| crystal | space group | system | functional | lowest optical phonon frequency at Γ (imaginary shown as negative) [cm-1] |
|---|---|---|---|---|
| Al4PAs2Sb | Pmm2 | - | DFT (LDA) | 66.95 |
| RhPdZnAl | P4mm | at p = 12 GPa | DFT-PBEsol | 143.2 |